First-principles data

Compound  Symmetry  System  Method  Remark  Highest Γ-point phonon frequency [cm-1]
anti-ThCr2Si2-type BiLa2O2  -  biaxially strained by -1.6% in the (001) plane  HSE06  without LO-TO splitting  460
CsInSe2  I-4m2  -  HSE06  without LO-TO splitting  219